With transition-state theory on optB88-vdW//r²SCAN+rVV10, we obtain for the reaction [C7H5O2]* + Ru(tmm)(CO)3 → [C7H5O2]Ru(tmm)(CO)2* + CO (Ru(tmm)(CO)3 = tricarbonyl(trimethylenemethane)ruthenium) at a full inhibitor layer of benzoic acid (bound by PhCOOH + OH* → C7H5O2* + H2O; 3.4 per nm²) on a-SiO2 (4.1 OH/nm²) (1.45 nm² supercell, gas pressure 10 Pa) (remark: not checked against measurements; one patch of a glass that a learned potential made; the slab has a lower form; with estimated vibrations) a Arrhenius activation energy of the reaction from the adsorbed state (250 °C) of 1.84 eV, a log10 of the rate constant of the reaction from the adsorbed state in s⁻¹ (250 °C) of -5.8, a log10 of the reverse rate constant in s⁻¹ (250 °C) of 8.5, a log10 of the rate constant of desorption of the gaseous product in s⁻¹ (250 °C) of 13.0 and a log10 of the reaction probability per collision (250 °C) of -16.8.